Calculated properties

compound, space group, method, remark, ΔE_mix vs. I4/mmm Bi2Pd and I4/mmm Bi2Rh [meV per atom]
Bi8PdRh3, No. 12, r²SCAN, doubtful: the cell and its end members may not have kept one structure, -14.84